DFT results

AgI (F-43m) was studied in DFT (PBEsol), where its birefringence (n<sub>e</sub> − n<sub>o</sub>) equals 0.000. As measured, AgI (iodyrite, P63mc) has a size of the birefringence of 0.01 (single crystal, at 589 nm).
Within DFT (PBEsol), zinc-blende CdTe (No. 216) is found to have a birefringence (n<sub>e</sub> − n<sub>o</sub>) of 0.000.
Zn<sub>4</sub>HfSnO<sub>8</sub> (No. 216) was studied in DFT (PBEsol), where its birefringence (n<sub>e</sub> − n<sub>o</sub>) equals 0.000.
Within DFT (PBEsol), Cd4SeS3 (P-43m) is found to have a birefringence (n<sub>e</sub> − n<sub>o</sub>) of 0.000.